Computed values

[DD-RSH-CAM] ZnTe, palladium interstitial defect (remark: a lower state may be missing; this method missed its lab check on levels): zero phonon line (electron capture at charge +1) = 2.37 eV, relaxation energy (electron capture at charge +1) = 0.38 eV, mean phonon energy (electron capture at charge +1) = 13 meV, classical barrier to nonradiative capture (electron capture at charge +1) = 2.64 eV, emission peak if radiative (electron capture at charge +1) = 1.99 eV, emission width at 300 K (electron capture at charge +1) = 0.33 eV
[PBEsol at r²SCAN's lattice] wurtzite AlN (P63mc), C on Al's site, charge 0, Cs symmetry, local vibrational mode: the highest of 3: harmonic wavenumber = 1002 cm-1
[PBEsol ΔSCF on r²SCAN+rVV10 geometries] hydroxylated monoclinic ZrO2(-111), with 4.5 bridging OH per nm², N atom (in C10H31N5Ta; bonded to H, 2 C and Ta; donating an H bond to O) of reacted Ta(NMe2)5 (turned into C10H31N5Ta (with H from the slab, on O)), coverage 0.75 per nm² (remark: its lab check passed, but had no case like this; other products may be lower): core-level N 1s binding energy (from the vacuum level of the adsorbate-free surface, calibrated to one measured line) = 404.26 eV
[rev-vdW-DF2] reaction Hf(CH3O)(MeCp)2(CH3)* → Hf(CH3O)(MeCp)(CH3)* + (MeCp)* on Si-terminated HfSi(210) (axes b < c < a) (remark: this method missed its lab check; DFT didn't follow the whole path): activation barrier from the adsorbed reactant = 0.99 eV, energy of the transition state relative to the gas-phase reactant = -0.91 eV
[r²SCAN-D4//ωB97X-D3(BJ)] gas-phase protolysis of the zirconium complex Zr(N(CH3)2)4 by CH3OH to give Zr(N(CH3)2)3(CH3O) + HN(CH3)2 (remark: the same calculation in ωB97M-V missed its lab check on transition metals' reaction enthalpies): reaction enthalpy at 298 K = -71.9 kJ/mol
[RPBE//rev-vdW-DF2] the reaction cyclo[CH2CH2CH2CH2CH2CH2CH2CH]* → cyclo[CH2CH2CH2CH2CH2CH2CHCH]* + H* on Rh(100) (remark: not checked against measurements): reaction energy (each species adsorbed separately) = -0.54 eV
[rev-vdW-DF2//r²SCAN+rVV10] hydroxylated α-cristobalite SiO2(101) (single silanols, 4.9 OH/nm²), reaction Zr-O-H* + TiCl4 → Zr-O-TiCl3* + HCl (next cycle's ligand exchange; following O-H* + ZrCl4 → O-ZrCl3* + HCl and then O-ZrCl3* + H2O → O-ZrCl2(OH)* + HCl and then O-ZrCl2(OH)* + H2O → O-ZrCl(OH)2* + HCl and then O-ZrCl(OH)2* + H2O → O-Zr(OH)3* + HCl; the grafted Zr is bonded to one O and one OH of the surface), 1.63 nm² cell (remark: not checked against measurements; other bonds change too): reaction energy (from the separated reactants to the separated products) = -0.16 eV, reaction energy (from the separated reactants to the adsorbed products, before desorption) = -0.42 eV, desorption energy of the gaseous product = 0.25 eV
[DFT-r2SCAN] GaN, lanthanum-for-gallium substitution, charge +1, 1 unpaired electron (remark: rough, as its electronic state depends on the k-points; sensitive to a small gap between the defect's levels): on-site force constant of La (softest direction) = 14.8 eV/Å², on-site force constant of La (intermediate direction) = 14.9 eV/Å², on-site force constant of La (stiffest direction) = 17.3 eV/Å²
[RPBE//rev-vdW-DF2] HCO adsorbed on Mo(110) precovered with 6.2 Br per nm², 1.12 nm² cell (remark: the same calculation in rev-vdW-DF2 missed its lab check on clean surfaces): formation energy (against CH4(g), H2O(g) and H2(g)) = 1.51 eV, change in adsorption energy from the clean surface (positive if weaker) = 0.55 eV
[DFT-r2SCAN] cubic Y2O3, silicon–germanium defect pair (Si_Y–Ge_Y), charge +2, on the Y site with 6 O at 2.25 to 2.33 Å: Bader charge of Y (one atom 5.4 Å from the defect's centre) = 2.21 e
[r²SCAN + Landauer transport] P at the Σ3 (112)[1-10] twin (coherent, symmetric tilt) in bcc W, substituting for W, 2.71 solute atoms per nm² (remark: this method missed its lab check on pure metals' clean boundaries; may not be converged): specific resistance added to the clean boundary's = 0.429 fΩ m², specific resistance = 1.42 fΩ m², mean electron reflection probability = 54.4 %, Landauer conductance per area = 0.3818 ×10¹⁵ S/m²
[DFT-r2SCAN] oxygen interstitial defect in a-In-Ga-O, In/Ga = 3/1, at a site where it rests at charge 0 as a peroxide ion, with O bonded to In at 2.16 Å, In at 2.25 Å, In at 2.45 Å, and O bonded to Ga at 2.01 Å, In at 2.10 Å, Fermi level at the conduction band minimum, against ½O2 (remark: a learned potential made the glass; not checked against measurements, and a related check on crystals missed; one site in one model): formation energy (charge -2) = -0.54 eV
[DFT-r2SCAN] Ni2Si (Pnma), V on Si's site (remark: not checked against measurements): solution energy (against bulk V and bulk Si) = 1.48 eV
[HSE06 (partly with r²SCAN force constants) + T-matrix] zinc blende Ge0.5Si0.5 (#216), rhodium-for-germanium substitution, ordered model, neutral, 1 unpaired electron (remark: not checked against measurements; leaves out scattering by the defect's spin or reorientation; rough, as its electronic state depends on the k-points; the real, disordered material conducts heat much less well): lowest resonant phonon-scattering frequency (sharp or broad, from the scattering phase shifts) = 1.2 THz
[DFT-HSE06] amorphous In-Ga-Zn-O (In:Ga:Zn = 1:3:2), interstitial H (charge 0; as H on metal; nearest metals Zn at 1.7 Å, Ga at 2.8 Å, Ga at 2.8 Å, Zn at 3.0 Å and Zn at 3.1 Å) (remark: not checked against measurements; a learned potential made the glass; the structure isn't a minimum in HSE06): energy relative to the mean of the two neighbouring charge states (positive if this form is never stable, counting only the hydride at -1) = 1.80 eV
[DFT-r2SCAN] amorphous In-Ga-Zn-O (In:Ga:Zn = 3:2:1), In atom (bonded to 6 O; 3.60 Å from the defect) at an O vacancy holding one H (charge -1; as H on metal; the missing O was bonded to 2 In and 2 Ga; nearest metals Ga at 1.7 Å, Ga at 1.9 Å, In at 2.9 Å, In at 3.4 Å and In at 3.4 Å) (remark: not checked against measurements; a learned potential made the glass; it may ionize in a larger cell; metals trap two of the electrons, and in HSE06 such forms are almost never as stable as charge +1; includes a lasting rearrangement of the glass; without the cell's charged background, about 0.2 eV higher per unit of positive charge; with the core hole its sign may differ): initial-state In 1s binding-energy shift (relative to its element's mean in the defect-free film) = 0.52 eV, initial-state In 1s binding-energy shift (relative to the same atom without the defect) = 0.12 eV